DFT results

Ni1 Pt5 Ti2 (Pmm2) by r²SCAN → theoretical electronic band gap 0.00 eV
Pb7PtI16 (P-1), no spin by rev-vdW-DF2 → theoretical electronic band gap 1.23 eV
Ga4 Th3 (P$\bar{4}$m2) by GGA-PBE → theoretical electronic band gap 0.00 eV
F14 Pb1 Sb2 (P$\bar{1}$) by HSE06 → theoretical electronic band gap 4.44 eV